Q: What does r2SCAN+rVV10 give for rhombohedral Bi<sub>2</sub>InTe<sub>4</sub> in R-3m?
A: The lowest plasmon frequency is 14.54 eV and the width of the hyperbolic region is 0.02 eV.

Task: estimate the r²SCAN result for rhombohedral Hf<sub>3</sub>O in R-3c.
Answer: lowest plasmon frequency 10.38 eV and width of the hyperbolic region 0.00 eV